Relaxed structures from a DFT study of As on Ga's site at the Ga core of the Lomer edge dislocation in GaP (F-43m)

They can include metastable forms and reference structures, such as a clean host or a free molecule. Learned potentials proposed many of the starting structures, and made any amorphous part.

The defect in the dipole's cell (AsGa279P280, charge -2), relaxed in r2SCAN:
560
Lattice="19.1433 -19.3605 -1.9294 19.1434 19.3605 1.9258 0 0 15.4207" pbc="T T T"
Ga 19.166 -17.293 -0.004
P 21.188 -15.918 -0.005
P 17.381 -15.839 -0.003
Ga 19.674 -11.765 -0.009
Ga 23.493 -11.801 -0.003
Ga 15.91 -11.663 -0.004
Ga 12.145 -11.505 -0.002
P 25.49 -10.46 -0.003
P 21.6 -10.373 -0.003
P 14.075 -10.252 -0.004
P 17.828 -10.334 -0.006
P 10.206 -10.247 -0.002
Ga 8.284 -6.401 -0.004
Ga 12.103 -6.391 -0.008
Ga 15.87 -6.302 -0.002
Ga 19.596 -6.209 -0.003
Ga 23.461 -6.198 -0.003
Ga 27.384 -6.141 -0.003
Ga 31.304 -6.141 -0.003
P 10.187 -5.132 -0.015
P 6.444 -5.01 -0.005
P 13.95 -5.015 -0.002
P 17.655 -4.831 -0.003
P 21.474 -4.819 -0.003
P 25.364 -4.769 -0.002
P 33.323 -4.77 -0.003
P 29.344 -4.694 -0.003
Ga 8.982 -1.171 -0.008
Ga 11.407 -1.178 -0.006
Ga 5.325 -0.767 -0.013
Ga 15.089 -0.78 -0.002
Ga 1.454 -0.715 -0.001
Ga 18.952 -0.704 -0.002
Ga 22.846 -0.66 -0.002
Ga 35.851 -0.661 -0.005
Ga 26.78 -0.581 -0.003
Ga 31.92 -0.582 -0.003
P 18.782 -18.64 1.925
Ga 17.599 -14.487 1.926
Ga 21.4 -14.547 1.925
P 23.407 -13.197 1.924
P 19.557 -13.121 1.925
P 15.838 -12.984 1.926
Ga 10.204 -8.956 1.925
Ga 14.062 -8.956 1.923
Ga 17.83 -8.995 1.925
Ga 21.604 -8.984 1.925
Ga 25.484 -9.028 1.924
Ga 29.348 -9.029 1.924
P 8.268 -7.693 1.924
P 12.134 -7.687 1.921
P 15.949 -7.621 1.926
P 19.691 -7.581 1.925
P 23.536 -7.605 1.925
P 27.409 -7.576 1.924
Ga 10.198 -3.866 1.923
Ga 6.573 -3.708 1.927
Ga 13.834 -3.704 1.925
Ga 17.468 -3.472 1.925
Ga 21.297 -3.442 1.925
Ga 25.243 -3.364 1.925
Ga 33.449 -3.364 1.923
Ga 29.347 -3.249 1.924
P 8.442 -2.412 1.923
P 11.957 -2.418 1.923
P 4.913 -2.124 1.914
P 15.496 -2.12 1.925
P 19.289 -2.056 1.925
P 23.156 -2.027 1.926
P 35.54 -2.027 1.923
P 27.166 -1.923 1.925
P 31.528 -1.923 1.924
Ga 7.852 1.837 1.916
Ga 12.553 1.841 1.925
Ga 3.893 2.023 1.93
Ga 16.531 2.02 1.925
Ga 20.395 2.067 1.926
Ga 24.157 2.131 1.925
Ga 34.549 2.134 1.924
Ga 27.701 2.562 1.926
Ga 31.004 2.562 1.923
P 10.214 2.998 1.924
P 5.992 3.343 1.926
P 14.425 3.334 1.926
P 18.376 3.445 1.926
P 22.182 3.519 1.925
P 25.759 3.772 1.925
P 32.947 3.774 1.924
P 29.353 4.114 1.925
Ga 8.273 7.423 1.929
Ga 12.156 7.435 1.936
Ga 16.062 7.554 1.93
Ga 19.89 7.602 1.927
Ga 23.648 7.693 1.926
Ga 27.414 7.852 1.924
P 10.209 8.885 1.929
P 14.073 8.908 1.933
P 17.952 8.978 1.93
P 21.734 9.029 1.927
P 25.481 9.102 1.926
Ga 23.676 13.049 1.926
Ga 19.92 13.112 1.943
Ga 16.079 13.158 1.928
P 18.063 14.529 1.932
P 21.854 14.474 1.961
Ga 19.166 -17.293 3.853
P 21.188 -15.917 3.854
P 17.381 -15.839 3.854
Ga 19.674 -11.765 3.86
Ga 23.493 -11.801 3.852
Ga 15.909 -11.661 3.855
Ga 12.145 -11.504 3.854
P 25.49 -10.46 3.85
P 21.6 -10.373 3.853
P 17.828 -10.334 3.857
P 10.206 -10.245 3.854
P 14.074 -10.248 3.854
Ga 8.292 -6.406 3.854
Ga 12.114 -6.401 3.854
Ga 15.873 -6.302 3.853
Ga 19.598 -6.21 3.853
Ga 23.462 -6.199 3.852
Ga 27.386 -6.14 3.852
Ga 31.308 -6.139 3.852
P 10.201 -5.145 3.854
P 6.454 -5.017 3.854
P 13.953 -5.015 3.853
P 17.658 -4.832 3.853
P 21.475 -4.819 3.852
P 25.366 -4.769 3.853
P 33.329 -4.769 3.851
P 29.347 -4.693 3.852
Ga 8.992 -1.177 3.853
Ga 11.415 -1.181 3.854
Ga 5.324 -0.785 3.854
Ga 15.09 -0.781 3.853
Ga 1.461 -0.704 3.855
Ga 18.953 -0.704 3.853
Ga 22.846 -0.66 3.853
Ga 35.854 -0.659 3.851
Ga 26.779 -0.582 3.852
Ga 31.921 -0.582 3.852
P 7.423 0.527 3.854
P 12.987 0.523 3.853
P 3.52 0.671 3.855
P 16.896 0.674 3.853
P 20.777 0.72 3.854
P 24.653 0.811 3.852
P 34.051 0.813 3.852
P 28.234 1.289 3.854
P 30.469 1.29 3.851
Ga 10.211 4.458 3.853
Ga 6.155 4.724 3.854
Ga 14.26 4.718 3.853
Ga 18.162 4.811 3.854
Ga 21.962 4.869 3.853
Ga 25.66 5.09 3.853
Ga 33.045 5.094 3.852
Ga 29.353 5.358 3.852
P 8.251 5.975 3.854
P 12.169 5.977 3.853
P 16.15 6.155 3.853
P 20.004 6.238 3.853
P 23.721 6.371 3.853
P 27.421 6.572 3.852
P 31.283 6.575 3.852
Ga 14.072 10.339 3.856
Ga 17.937 10.362 3.86
Ga 21.728 10.367 3.855
Ga 25.49 10.394 3.854
P 23.609 11.736 3.855
P 12.142 11.786 3.855
P 16.016 11.756 3.856
P 19.849 11.757 3.868
Ga 18.251 15.915 3.854
Ga 22.078 15.881 3.853
P 20.262 17.3 3.855
P 18.783 -18.641 5.782
Ga 21.42 -14.571 5.797
Ga 17.606 -14.49 5.784
P 23.411 -13.196 5.779
P 19.573 -13.137 5.791
P 15.844 -12.987 5.782
Ga 10.204 -8.955 5.784
Ga 14.062 -8.955 5.784
Ga 17.827 -8.989 5.782
Ga 21.607 -8.984 5.782
Ga 25.486 -9.03 5.779
Ga 29.349 -9.033 5.778
P 8.268 -7.693 5.785
P 12.133 -7.686 5.787
P 15.946 -7.618 5.782
P 19.692 -7.581 5.781
P 23.538 -7.605 5.78
P 27.41 -7.577 5.779
Ga 10.198 -3.866 5.784
Ga 6.574 -3.708 5.781
Ga 13.835 -3.704 5.782
Ga 17.468 -3.472 5.781
Ga 21.297 -3.441 5.78
Ga 25.243 -3.364 5.781
Ga 33.449 -3.364 5.779
Ga 29.347 -3.249 5.78
P 8.442 -2.412 5.784
P 11.957 -2.417 5.785
P 4.914 -2.124 5.795
P 15.495 -2.12 5.781
P 19.289 -2.056 5.78
P 23.156 -2.027 5.781
P 35.54 -2.027 5.778
P 27.166 -1.923 5.78
P 31.529 -1.923 5.779
Ga 7.853 1.837 5.791
Ga 12.553 1.841 5.781
Ga 3.893 2.023 5.779
Ga 16.531 2.02 5.78
Ga 20.395 2.067 5.781
Ga 24.157 2.131 5.78
Ga 34.549 2.134 5.78
Ga 27.701 2.562 5.782
Ga 31.005 2.562 5.778
P 10.214 2.998 5.782
P 5.993 3.343 5.782
P 14.425 3.334 5.78
P 18.376 3.445 5.782
P 22.182 3.519 5.781
P 25.759 3.772 5.781
P 32.947 3.774 5.779
P 29.353 4.114 5.78
Ga 8.273 7.423 5.779
Ga 12.155 7.434 5.771
Ga 16.059 7.549 5.779
Ga 19.892 7.6 5.78
Ga 23.65 7.692 5.781
Ga 27.416 7.852 5.78
P 10.209 8.885 5.778
P 14.073 8.906 5.777
P 17.95 8.971 5.78
P 21.736 9.027 5.781
P 25.484 9.101 5.781
Ga 19.95 13.145 5.781
Ga 23.681 13.055 5.781
Ga 16.089 13.162 5.782
P 18.076 14.539 5.782
P 21.893 14.524 5.781
Ga 19.187 -17.302 7.713
P 21.237 -15.961 7.732
P 17.398 -15.845 7.711
Ga 19.674 -11.76 7.711
Ga 23.499 -11.803 7.709
Ga 15.911 -11.662 7.709
Ga 12.146 -11.505 7.71
P 25.495 -10.462 7.707
P 21.604 -10.375 7.709
P 14.075 -10.252 7.71
P 17.827 -10.331 7.709
P 10.206 -10.248 7.71
Ga 8.284 -6.401 7.713
Ga 12.102 -6.391 7.716
Ga 15.869 -6.3 7.709
Ga 19.597 -6.209 7.709
Ga 23.462 -6.198 7.708
Ga 27.385 -6.142 7.707
Ga 31.304 -6.142 7.706
P 10.187 -5.131 7.723
P 6.444 -5.01 7.714
P 13.95 -5.014 7.71
P 17.655 -4.83 7.709
P 21.474 -4.819 7.708
P 25.365 -4.769 7.708
P 33.322 -4.771 7.705
P 29.345 -4.695 7.707
Ga 8.982 -1.171 7.714
Ga 11.407 -1.178 7.715
Ga 5.324 -0.765 7.72
Ga 15.088 -0.78 7.708
Ga 1.453 -0.715 7.711
Ga 18.952 -0.704 7.708
Ga 22.847 -0.66 7.708
Ga 35.851 -0.661 7.707
Ga 26.78 -0.581 7.707
Ga 31.92 -0.582 7.707
P 12.987 0.522 7.708
P 7.441 0.557 7.747
P 3.517 0.673 7.71
P 16.896 0.673 7.708
P 20.777 0.72 7.709
P 24.654 0.81 7.707
P 34.051 0.814 7.708
P 28.236 1.289 7.709
P 30.471 1.29 7.706
Ga 10.252 4.502 7.683
Ga 6.162 4.732 7.708
Ga 14.271 4.722 7.704
Ga 18.166 4.812 7.709
Ga 21.964 4.87 7.708
Ga 25.662 5.09 7.708
Ga 33.048 5.093 7.707
Ga 29.355 5.357 7.708
P 8.262 5.981 7.703
P 12.193 6.002 7.694
P 16.158 6.159 7.707
P 20.008 6.239 7.708
P 23.723 6.371 7.708
P 27.423 6.571 7.708
P 31.286 6.575 7.707
Ga 14.068 10.333 7.706
Ga 17.936 10.36 7.701
Ga 21.727 10.367 7.707
Ga 25.49 10.395 7.707
P 23.608 11.736 7.706
P 12.142 11.784 7.707
P 16.014 11.752 7.705
P 19.848 11.756 7.694
Ga 18.251 15.915 7.709
Ga 22.078 15.881 7.71
P 20.262 17.3 7.707
P 18.806 -18.657 9.635
Ga 21.419 -14.556 9.635
Ga 17.608 -14.489 9.636
P 23.42 -13.201 9.635
P 19.57 -13.13 9.636
P 15.845 -12.988 9.636
Ga 10.202 -8.956 9.638
Ga 14.062 -8.956 9.637
Ga 17.827 -8.989 9.636
Ga 21.607 -8.984 9.636
Ga 25.486 -9.031 9.634
Ga 29.349 -9.034 9.634
P 8.265 -7.695 9.638
P 12.132 -7.689 9.639
P 15.946 -7.618 9.637
P 19.692 -7.58 9.636
P 23.538 -7.605 9.635
P 27.41 -7.578 9.634
Ga 10.153 -3.836 9.65
Ga 6.544 -3.693 9.642
Ga 13.823 -3.704 9.636
Ga 17.461 -3.469 9.636
Ga 21.294 -3.441 9.635
Ga 25.241 -3.364 9.636
Ga 33.436 -3.367 9.634
Ga 29.343 -3.25 9.634
P 11.943 -2.421 9.64
P 4.754 -2.227 9.584
P 15.485 -2.118 9.637
P 19.285 -2.056 9.636
P 23.154 -2.027 9.636
P 35.521 -2.03 9.632
P 27.164 -1.924 9.635
P 31.52 -1.923 9.634
Ga 12.579 1.854 9.631
Ga 3.974 1.986 9.641
Ga 8.021 1.953 9.631
Ga 16.54 2.022 9.635
Ga 20.4 2.067 9.636
Ga 24.161 2.131 9.635
Ga 34.559 2.133 9.635
Ga 27.705 2.562 9.637
Ga 31.01 2.562 9.633
P 10.299 3.067 9.598
P 6.045 3.347 9.625
P 14.444 3.342 9.634
P 18.384 3.447 9.637
P 22.186 3.519 9.636
P 25.762 3.772 9.636
P 32.954 3.772 9.635
P 29.357 4.113 9.635
Ga 8.278 7.419 9.635
Ga 12.155 7.431 9.632
Ga 16.063 7.553 9.634
Ga 19.891 7.602 9.635
Ga 23.649 7.693 9.635
Ga 27.414 7.852 9.635
P 10.211 8.883 9.635
P 14.073 8.905 9.635
P 17.953 8.978 9.632
P 21.735 9.029 9.635
P 25.482 9.102 9.635
Ga 23.676 13.049 9.635
Ga 19.919 13.111 9.619
Ga 16.078 13.155 9.633
P 18.062 14.528 9.631
P 21.854 14.473 9.601
P 8.399 -2.36 9.668
P 21.236 -15.961 11.538
Ga 21.962 15.787 11.532
Ga 19.187 -17.302 11.557
P 17.398 -15.846 11.561
Ga 19.674 -11.76 11.561
Ga 23.499 -11.803 11.561
Ga 15.911 -11.663 11.563
Ga 12.146 -11.506 11.564
P 25.494 -10.462 11.562
P 21.604 -10.375 11.562
P 14.075 -10.252 11.563
P 17.827 -10.332 11.562
P 10.206 -10.249 11.564
Ga 8.279 -6.402 11.565
Ga 12.102 -6.392 11.564
Ga 15.867 -6.299 11.564
Ga 19.595 -6.208 11.563
Ga 23.46 -6.198 11.562
Ga 27.384 -6.142 11.562
Ga 31.301 -6.143 11.562
P 10.183 -5.138 11.564
P 6.437 -5.012 11.564
P 13.947 -5.014 11.564
P 17.654 -4.83 11.563
P 21.473 -4.819 11.563
P 25.364 -4.769 11.563
P 33.318 -4.772 11.561
P 29.342 -4.694 11.562
Ga 11.412 -1.174 11.565
Ga 8.993 -1.052 11.564
As 5.34 -1.014 11.565
Ga 1.455 -0.766 11.566
Ga 15.085 -0.773 11.564
Ga 18.953 -0.703 11.563
Ga 22.847 -0.66 11.564
Ga 35.857 -0.668 11.561
Ga 26.78 -0.581 11.562
Ga 31.921 -0.583 11.562
P 3.588 0.548 11.565
P 12.989 0.532 11.564
P 16.898 0.674 11.563
P 20.779 0.72 11.564
P 7.625 0.795 11.564
P 24.655 0.81 11.563
P 34.06 0.813 11.562
P 28.238 1.288 11.564
P 30.474 1.29 11.561
Ga 10.25 4.485 11.563
Ga 6.172 4.717 11.564
Ga 14.275 4.723 11.563
Ga 18.168 4.812 11.564
Ga 21.964 4.87 11.563
Ga 25.661 5.091 11.563
Ga 33.05 5.092 11.562
Ga 29.356 5.357 11.563
P 8.267 5.975 11.564
P 12.191 5.995 11.564
P 16.16 6.162 11.564
P 20.008 6.241 11.563
P 23.723 6.372 11.563
P 27.423 6.571 11.563
P 31.286 6.573 11.562
Ga 14.067 10.332 11.564
Ga 17.935 10.361 11.561
Ga 21.723 10.366 11.563
Ga 25.486 10.394 11.563
P 23.603 11.736 11.563
P 12.14 11.783 11.564
P 16.01 11.751 11.562
P 19.844 11.757 11.558
Ga 18.215 15.899 11.562
P 20.215 17.278 11.553
P 18.783 -18.641 13.488
Ga 21.42 -14.571 13.473
Ga 17.607 -14.491 13.488
P 23.411 -13.196 13.49
P 19.573 -13.137 13.481
P 15.844 -12.988 13.489
Ga 10.202 -8.956 13.49
Ga 14.062 -8.956 13.49
Ga 17.827 -8.989 13.49
Ga 21.606 -8.984 13.49
Ga 25.485 -9.03 13.489
Ga 29.348 -9.034 13.491
P 8.264 -7.695 13.491
P 12.132 -7.689 13.489
P 15.945 -7.618 13.491
P 19.691 -7.58 13.49
P 23.537 -7.605 13.49
P 27.409 -7.577 13.49
Ga 10.153 -3.836 13.478
Ga 6.545 -3.695 13.488
Ga 13.823 -3.704 13.492
Ga 17.461 -3.47 13.491
Ga 21.294 -3.441 13.49
Ga 25.241 -3.364 13.491
Ga 33.436 -3.366 13.489
Ga 29.343 -3.249 13.49
P 8.399 -2.361 13.46
P 11.943 -2.422 13.49
P 4.755 -2.229 13.545
P 15.485 -2.119 13.49
P 19.285 -2.056 13.491
P 23.153 -2.027 13.491
P 35.521 -2.03 13.49
P 27.164 -1.924 13.49
P 31.52 -1.922 13.49
Ga 12.579 1.854 13.497
Ga 3.974 1.986 13.49
Ga 8.019 1.952 13.499
Ga 16.54 2.022 13.491
Ga 20.399 2.068 13.492
Ga 24.16 2.131 13.49
Ga 34.559 2.132 13.489
Ga 27.704 2.562 13.491
Ga 31.009 2.562 13.489
P 10.298 3.066 13.528
P 6.044 3.347 13.504
P 14.444 3.343 13.494
P 18.383 3.448 13.492
P 22.185 3.52 13.491
P 25.761 3.772 13.491
P 32.954 3.772 13.489
P 29.357 4.113 13.49
Ga 8.278 7.419 13.492
Ga 12.155 7.431 13.495
Ga 16.063 7.553 13.493
Ga 19.891 7.602 13.491
Ga 23.647 7.693 13.491
Ga 27.413 7.852 13.49
P 10.211 8.883 13.492
P 14.073 8.905 13.494
P 17.952 8.978 13.492
P 21.734 9.03 13.491
P 25.481 9.102 13.491
Ga 23.668 13.05 13.491
Ga 19.916 13.111 13.492
Ga 16.072 13.152 13.492
P 18.055 14.524 13.492
P 21.847 14.478 13.491
P 12.987 0.522 15.419
P 7.441 0.556 15.381
P 3.519 0.673 15.421
P 16.896 0.673 15.418
P 20.777 0.72 15.419
P 24.653 0.81 15.418
P 34.051 0.814 15.417
P 28.236 1.29 15.419
P 30.471 1.29 15.416
Ga 10.252 4.502 15.444
Ga 6.162 4.732 15.421
Ga 14.272 4.724 15.423
Ga 18.166 4.813 15.42
Ga 21.963 4.87 15.419
Ga 25.66 5.091 15.418
Ga 33.048 5.092 15.417
Ga 29.354 5.357 15.417
P 8.262 5.982 15.425
P 12.193 6.003 15.433
P 16.158 6.162 15.422
P 20.007 6.241 15.419
P 23.722 6.372 15.419
P 27.422 6.571 15.418
P 31.285 6.573 15.417
Ga 14.066 10.332 15.422
Ga 17.934 10.361 15.422
Ga 21.722 10.366 15.42
Ga 25.485 10.394 15.418
P 23.603 11.736 15.419
P 12.14 11.783 15.421
P 16.01 11.751 15.422
P 19.844 11.757 15.426
Ga 18.215 15.9 15.421
P 20.216 17.278 15.43
Ga 21.962 15.787 15.451
